Simulation summary

## low-cristobalite SiO₂(101) carrying 4.9 single (Q³) SiOH groups per 100 Å², reaction O-SiMe(NMe2)2* + NH3 → O-SiMe(NH2)(NMe2)* + HNMe2 (co-reactant's ligand exchange; following O-H* + SiMe(NMe2)3 → O-SiMe(NMe2)2* + HNMe2; the grafted Si is bonded to one O of the surface), 1.63 nm² surface cell
r2SCAN+rVV10 results
remark: this method missed its lab check on barriers; a higher saddle may lie on the way; a lower path may exist
Ea (from the adsorbed state): 1.58 eV
transition-state energy relative to the separated reactants: 0.91 eV
reverse barrier from the adsorbed products: 1.33 eV

## fluorinated wurtzite ZnO(10-10), with 11.9 F per nm², ligand transfer F* + Al(NMe2)3 → NMe2* + AlF(NMe2)2, which hands NMe2 to a top Zn atom (originally bonded to 4 F and 1 O), 1.34 nm² cell
HSE06-D3(BJ)//r2SCAN+rVV10 results
remark: r2SCAN+rVV10 missed its lab check on barriers; a lower path may exist; its electronic state is in doubt; the surface is metastable, as it has a lower form
intrinsic activation energy (relative to the adsorbed reactant): 1.03 eV
transition-state energy relative to the separated reactants: -1.12 eV
reverse barrier from the adsorbed products: 1.32 eV

## H-covered Ge(111) with one adatom bound to each topmost Ge, etch step (*Ge)SiH2Cl + H2O(g) → *GeH + SiH2Cl(OH)(g) (H2O breaking the last Si-Ge back bond), 1.25 nm² supercell
HSE06-D3(BJ)//r2SCAN+rVV10 with a ωB97M-V cluster correction results
remark: r2SCAN+rVV10 missed its lab check on barriers
energy barrier from the adsorbed reactants to the transition state: 1.26 eV
transition-state energy relative to the separated reactants: 1.08 eV
reverse barrier from the adsorbed products: 1.87 eV
max(E_later − E_earlier) over all pairs of states on the reaction pathway, desorption included: 1.26 eV

## otherwise adsorbate-free Si₀.₅Ge₀.₅(001) 2×1 surface, epitaxially strained to Si (−2.0%), reaction AsH* → As* + H* (decomposition of an adsorbed fragment; the group's H moves to a surface Si atom that is two bonds from its site) bridging the two atoms of one dimer (Si and Si), surface cell area 2.36 nm²
rev-vdW-DF2//r2SCAN+rVV10 results
remark: r2SCAN+rVV10 missed its lab check on barriers; one random arrangement of the alloy
activation energy Ea: 0.53 eV
barrier for the reverse reaction: 0.60 eV